DFT results

amorphous In-Ga-Zn-O (In:Ga:Zn = 1:1:2), Zn atom (bonded to 4 O; 2.91 Å from the defect) at an O vacancy (charge 0; the missing O was bonded to 1 In, 1 Ga and 2 Zn; nearest metals Zn at 1.8 Å, Ga at 2.1 Å, In at 2.5 Å, Zn at 2.6 Å and Zn at 2.9 Å) | HSE06 on r²SCAN geometries (remark: such values missed their lab check; a learned potential made the glass) | ⁶⁷Zn NQCC (C_Q): 24.4 MHz
reduced-density amorphous InGaZnO$_4$ (ρ = 5.53 g cm⁻³), Zn atom (bonded to 4 O; 3.51 Å from the defect) at an O vacancy (charge +2; the missing O was bonded to 3 In and 1 Zn; nearest metals In at 2.2 Å, In at 2.4 Å, In at 2.8 Å, In at 3.3 Å and Zn at 3.5 Å) | LAK on r²SCAN geometries (remark: such values missed their lab check; a learned potential made the glass; includes a lasting rearrangement of the glass) | ⁶⁷Zn NQCC (C_Q): 30.3 MHz
amorphous In-Ga-Zn oxide (In:Ga:Zn = 1:1:4), Zn atom (bonded to 4 O; 3.69 Å from the defect) at interstitial H (charge -1; as a hydroxyl; nearest metals Zn at 2.3 Å, In at 2.6 Å, Ga at 2.7 Å, In at 2.8 Å and Ga at 2.8 Å) | LAK on r²SCAN geometries (remark: such values missed their lab check; a learned potential made the glass; it may ionize in a larger cell; metals trap two of the electrons, and in HSE06 such forms are almost never as stable as charge +1) | ⁶⁷Zn NQCC (C_Q): 23.8 MHz
a-Ga-Zn-O (cation ratio Ga:Zn = 1:1), Zn atom (bonded to 4 O; 2.57 Å from the defect) at interstitial H (charge -1; as a hydroxyl; nearest metals Zn at 2.5 Å, Ga at 2.6 Å, Zn at 2.6 Å, Zn at 2.6 Å and Zn at 2.6 Å) | HSE06 on r²SCAN geometries (remark: such values missed their lab check; a learned potential made the glass; it may ionize in a larger cell; metals trap two of the electrons, and in HSE06 such forms are almost never as stable as charge +1; includes a lasting rearrangement of the glass) | ⁶⁷Zn NQCC (C_Q): -40.1 MHz
a-In-Zn-O (cation ratio In:Zn = 1:1), Zn atom (bonded to 4 O; 3.18 Å from the defect) at an O vacancy holding one H (charge +1; as H on metal; the missing O was bonded to 3 In and 1 Zn; nearest metals Zn at 2.0 Å, In at 2.2 Å, In at 2.2 Å, In at 2.7 Å and Zn at 3.3 Å) | LAK on r²SCAN geometries (remark: such values missed their lab check; a learned potential made the glass) | ⁶⁷Zn NQCC (C_Q): -16.9 MHz
amorphous In-Ga-Zn-O (In:Ga:Zn = 2:1:1), Zn atom (bonded to 4 O at 1.88 to 2.02 Å), defect-free, melt-quenched sample 5 | HSE06 on r²SCAN geometries (remark: such values missed their lab check; a learned potential made the glass) | ⁶⁷Zn NQCC (C_Q): 16.2 MHz
a-In-Zn-O (cation ratio In:Zn = 1:3), Zn atom (bonded to 4 O; 3.08 Å from the defect) at an O vacancy holding two H (charge +2; as one H on metal and a hydroxyl; the missing O was bonded to 3 In and 1 Zn; nearest metals Zn at 2.1 Å, In at 2.1 Å, In at 2.2 Å, In at 2.7 Å and Zn at 2.8 Å) | HSE06 on r²SCAN geometries (remark: such values missed their lab check; a learned potential made the glass) | ⁶⁷Zn NQCC (C_Q): 31.2 MHz
amorphous In-Ga-Zn-O (In:Ga:Zn = 5:1:3), Zn atom (bonded to 5 O; to 4 O without the defect; 3.30 Å from the defect) at interstitial H (charge -1; as a hydroxyl; nearest metals Zn at 2.7 Å, In at 2.8 Å, In at 2.8 Å, In at 2.8 Å and Zn at 2.9 Å) | HSE06 on r²SCAN geometries (remark: such values missed their lab check; a learned potential made the glass; it may ionize in a larger cell; metals trap two of the electrons, and in HSE06 such forms are almost never as stable as charge +1; includes a lasting rearrangement of the glass) | ⁶⁷Zn NQCC (C_Q): 17.3 MHz
amorphous In-Ga-Zn oxide (In:Ga:Zn = 2:2:1), Zn atom (bonded to 5 O; 3.95 Å from the defect) at interstitial H (charge -1; as H on metal; nearest metals Ga at 1.6 Å, In at 2.5 Å, Zn at 3.3 Å, Zn at 3.3 Å and In at 3.3 Å) | HSE06 on r²SCAN geometries (remark: such values missed their lab check; a learned potential made the glass; usually not the lowest form at this charge) | ⁶⁷Zn NQCC (C_Q): 8.0 MHz
amorphous In-Zn oxide (In:Zn = 1:5), Zn atom (bonded to 4 O; 2.74 Å from the defect) at interstitial H (charge +1; as a hydroxyl; nearest metals Zn at 2.4 Å, Zn at 2.4 Å, Zn at 2.6 Å, Zn at 2.7 Å and Zn at 2.7 Å) | LAK on r²SCAN geometries (remark: such values missed their lab check; a learned potential made the glass) | ⁶⁷Zn NQCC (C_Q): 28.7 MHz
a-In-Zn-O (cation ratio In:Zn = 1:2), Zn atom (bonded to 4 O; 3.26 Å from the defect) at an O vacancy holding one H (charge +1; as H on metal; the missing O was bonded to 2 In and 2 Zn; nearest metals Zn at 2.0 Å, Zn at 2.1 Å, In at 2.1 Å, In at 2.4 Å and Zn at 3.4 Å) | LAK on r²SCAN geometries (remark: such values missed their lab check; a learned potential made the glass) | ⁶⁷Zn NQCC (C_Q): 23.0 MHz
amorphous In-Ga-Zn-O (In:Ga:Zn = 3:1:1), Zn atom (neighbours O at 1.89, 1.91 and 1.97 Å; nearest metal In at 2.92 Å; 2.59 Å from the defect) at an O vacancy (charge +2; the missing O was bonded to 1 In and 3 Zn; nearest metals Zn at 2.2 Å, Zn at 2.6 Å, In at 2.7 Å, Zn at 2.7 Å and Zn at 3.3 Å) | r²SCAN (remark: such values missed their lab check; a learned potential made the glass) | ⁶⁷Zn NQCC (C_Q): 47.1 MHz | quadrupolar asymmetry: 0.50
amorphous In-Ga-Zn-O (In:Ga:Zn = 4:2:3), Zn atom (with a share of the trapped electrons; neighbours O at 1.95, 1.98 and 2.13 Å; nearest metal In at 2.72 Å; 1.77 Å from the defect) at an O vacancy (charge 0; the missing O was bonded to 3 In and 1 Zn; nearest metals Zn at 1.8 Å, In at 2.1 Å, In at 2.6 Å, In at 2.7 Å and Ga at 3.1 Å) | HSE06 on r²SCAN geometries (remark: such values missed their lab check; a learned potential made the glass) | ⁶⁷Zn NQCC (C_Q): 18.5 MHz | quadrupolar asymmetry: 0.71
amorphous In-Ga-Zn-O (In:Ga:Zn = 5:1:6), Zn atom (bonded to 4 O; 3.36 Å from the defect) at an O vacancy (charge +2; the missing O was bonded to 2 In and 2 Zn; nearest metals Zn at 2.0 Å, Zn at 2.4 Å, In at 2.4 Å, In at 2.7 Å and Zn at 3.0 Å) | r²SCAN (remark: such values missed their lab check; a learned potential made the glass) | ⁶⁷Zn NQCC (C_Q): 21.8 MHz | quadrupolar asymmetry: 0.63
amorphous In-Ga-Zn-O (In:Ga:Zn = 1:3:6), Zn atom (bonded to 4 O at 1.87 to 2.08 Å), defect-free, melt-quenched sample 1 | r²SCAN with semicore states (remark: such values missed their lab check; a learned potential made the glass; the sign means little, as η is near 1) | ⁶⁷Zn NQCC (C_Q): 25.6 MHz
a-Ga-Zn-O (cation ratio Ga:Zn = 5:1), Zn atom (bonded to 4 O at 1.92 to 2.08 Å) (the lower in coupling of 2 such), defect-free, melt-quenched sample 2 | HSE06 on r²SCAN geometries (remark: such values missed their lab check; a learned potential made the glass) | ⁶⁷Zn NQCC (C_Q): -14.7 MHz